{"compound": "BaCaCdSb2", "space_group": "Cmc21", "method": "r²SCAN", "lattice parameter a [Å]": 4.754, "length of lattice vector b [Å]": 18.82, "c-axis lattice parameter [Å]": 7.481, "mass density [g cm⁻³]": 5.293, "mean nearest-neighbour distance [Å]": 3.074}
{"compound": "Al3AsSb2", "space_group": "P63mc", "method": "r²SCAN", "lattice parameter a [Å]": 4.238, "c-axis lattice parameter [Å]": 20.98, "mass density [g cm⁻³]": 4.063, "mean nearest-neighbour distance [Å]": 2.567}
{"compound": "AuYO2", "space_group": "#166", "method": "r²SCAN", "lattice parameter a [Å]": 3.555, "c-axis lattice parameter [Å]": 18.11, "mass density [g cm⁻³]": 7.992, "mean nearest-neighbour distance [Å]": 2.087}
{"compound": "Co5NbTi4", "space_group": "#123", "system": "pressure: 1.5 GPa", "method": "r²SCAN", "lattice parameter a [Å]": 2.997, "c-axis lattice parameter [Å]": 15.01, "mass density [g cm⁻³]": 7.134, "mean nearest-neighbour distance [Å]": 2.580, "min. Co–1NN distance [Å]": 2.554, "longest Co bond length in the first coordination shell [Å]": 2.997}